Formula & Case & Theory & Remark & Thermochemical threshold at 0 K [eV] \\
\hline
gas-phase negative ion formation via e⁻ + MnCl(CO) → Mn(CO) + Cl⁻ & - & CCSD(T)//ωB97X-D3(BJ) & not checked against measurements; spin-contaminated; a ligand is only loosely held, with no true bond & 0.31 \\
gas-phase negative ion formation via e⁻ + Co(O)H2 → Co(O)H + H⁻ & - & ωB97M-V//ωB97X-D3(BJ) & not checked against measurements; the double hybrid and the other functionals disagree; a species has a lower, rearranged form; the neutral has a lower form & 0.62 \\
gas-phase dissociative electron attachment e⁻ + GeMe3(NHMe) → GeMe2(NHMe) + CH3⁻ & - & PBE0-D3(BJ)//ωB97X-D3(BJ) & not checked against measurements & 3.27 \\
electron-impact fragmentation of AsI3 gas into the cation AsI2⁺ and the atomic anion I⁻ & - & ωB97M-V//ωB97X-D3(BJ) & not checked against measurements & 6.95 \\
the gas-phase dissociative electron attachment e⁻ + HfCl4(NH3) → HfCl3(NH3)⁻ + Cl & - & ωB97M-V//ωB97X-D3(BJ) & not checked against measurements & 4.23 \\
the gas-phase ion-pair formation e⁻ + InF3(CO) → InF3⁻ + CO⁺ + e⁻ & - & B2GP-PLYP-D3(BJ)//ωB97X-D3(BJ) & not checked against measurements & 12.05 \\
OH⁻ formation from MnO(OH)2 by gas-phase DEA with loss of neutral MnO(OH) & - & B2GP-PLYP-D3(BJ)//ωB97X-D3(BJ) & not checked against measurements; spin-contaminated & 0.92 \\
gas-phase dissociative electron attachment e⁻ + SnH2(NMe2) → SnH(NMe2) + H⁻ & - & PBE0-D3(BJ)//ωB97X-D3(BJ) & not checked against measurements & 0.91 \\
gas-phase dissociative electron attachment e⁻ + Hf(MeCp)Me → Hf(MeCp) + CH3⁻ & - & ωB97M-V//ωB97X-D3(BJ) & not checked against measurements; spin-contaminated & 3.08 \\
BH⁻ formation by electron attachment to gas-phase BHBr with loss of a neutral bromine atom & - & B2GP-PLYP-D3(BJ)//ωB97X-D3(BJ) & not checked against measurements & 3.56 \\
gas-phase negative ion formation via e⁻ + Ta(SiH3)F4 → Ta(SiH3)F3 + F⁻ & - & B2GP-PLYP-D3(BJ)//ωB97X-D3(BJ) & not checked against measurements & 2.68 \\
electron-impact fragmentation of TaF3 gas into the cation TaF2⁺ and the atomic anion F⁻ & - & B2GP-PLYP-D3(BJ)//ωB97X-D3(BJ) & not checked against measurements & 11.29 \\
the gas-phase dissociative ionization e⁻ + BrF2 → BrF + F⁺ + 2 e⁻ & - & PBE0-D3(BJ)//ωB97X-D3(BJ) & not checked against measurements & 18.86 \\
gas-phase dissociative electron attachment e⁻ + InCl3(NMe3) → InCl3⁻ + NMe3 & - & r2SCAN-D4//ωB97X-D3(BJ) & not checked against measurements & -0.99 \\
the gas-phase dissociative ionization e⁻ + SiHCl2Br → SiHClBr + Cl⁺ + 2 e⁻ & - & CCSD(T)//ωB97X-D3(BJ) & not checked against measurements & 17.57 \\
the gas-phase ion-pair formation e⁻ + MoCl4(NEt2) → MoCl3(NEt2)⁺ + Cl⁻ + e⁻ & - & ωB97M-V//ωB97X-D3(BJ) & not checked against measurements & 6.17 \\
the gas-phase dissociative electron attachment e⁻ + RuCpH(CO) → RuCp(CO) + H⁻ & - & r2SCAN-D4//ωB97X-D3(BJ) & not checked against measurements & 2.31 \\
neutral loss of NH2 on electron ionization of gaseous WF(NH2) (products: WF⁺ + NH2 + 2 e⁻) & - & ωB97M-V//ωB97X-D3(BJ) & not checked against measurements; a ground state's spin is unsure & 12.61 \\
the gas-phase dissociative electron attachment e⁻ + BClBr2 → BBr2 + Cl⁻ & - & ωB97M-V//ωB97X-D3(BJ) & not checked against measurements & 1.54 \\
the gas-phase dissociative electron attachment e⁻ + 1-C4F8 → CF3CF2CFCF⁻ + F & parent molecule: octafluoro-1-butene & ωB97M-V//ωB97X-D3(BJ) & not checked against measurements & 2.47 \\
the gas-phase dissociative ionization e⁻ + OsCp2 → OsCp + Cp⁺ + 2 e⁻ & - & B2GP-PLYP-D3(BJ)//ωB97X-D3(BJ) & not checked against measurements; a structure keeps a stray imaginary mode & 15.12 \\
gas-phase dissociative electron attachment e⁻ + Hf(NMe2)2(OMe) → Hf(NMe2)(OMe)⁻ + NMe2 & - & ωB97M-V//ωB97X-D3(BJ) & not checked against measurements & 3.60 \\
gas-phase dissociative ionization e⁻ + SnMe2(vinyl) → SnMe(vinyl) + CH3⁺ + 2 e⁻ & - & ωB97M-V//ωB97X-D3(BJ) & not checked against measurements & 11.33 \\
BiF4⁻ formation by electron attachment to gas-phase BiF5 with loss of a neutral fluorine atom & - & CCSD(T)//ωB97X-D3(BJ) & not checked against measurements & -2.46 \\
gas-phase dissociative electron attachment e⁻ + CoMe → Co⁻ + CH3 & - & r2SCAN-D4//ωB97X-D3(BJ) & not checked against measurements & 1.45 \\
the gas-phase dissociative ionization e⁻ + TeOBr → TeBr + O⁺ + 2 e⁻ & - & ωB97M-V//ωB97X-D3(BJ) & not checked against measurements & 17.17 \\
gas-phase dissociative electron attachment e⁻ + 4-MeC6H4NH2 → C6H6N⁻ (SMILES Nc1cc[c]cc1) + CH3 & parent molecule: 4-methylaniline & r2SCAN-D4//ωB97X-D3(BJ) & not checked against measurements & 3.30 \\
gas-phase dissociative ionization e⁻ + Se(SiMe3)2 → Se(SiMe3)⁺ + SiMe3 + 2 e⁻ & - & B2GP-PLYP-D3(BJ)//ωB97X-D3(BJ) & not checked against measurements & 11.97 \\
gas-phase electron-impact dissociative ionization e + SnF3I → SnF3⁺ + I + 2e & - & CCSD(T)//ωB97X-D3(BJ) & not checked against measurements & 12.62 \\
gas-phase ion-pair formation e⁻ + InCl3(NHMe2) → InCl3⁻ + HNMe2⁺ + e⁻ & - & B2GP-PLYP-D3(BJ)//ωB97X-D3(BJ) & not checked against measurements & 7.32 \\
electron-attachment-induced N2 loss from gas-phase Co(CO)2(NO)(N2) giving Co(CO)2(NO)⁻ & - & PBE0-D3(BJ)//ωB97X-D3(BJ) & not checked against measurements & -1.19 \\
the gas-phase ion-pair formation e⁻ + MoCp2F → MoCp2⁺ + F⁻ + e⁻ & - & B2GP-PLYP-D3(BJ)//ωB97X-D3(BJ) & not checked against measurements & 7.07 \\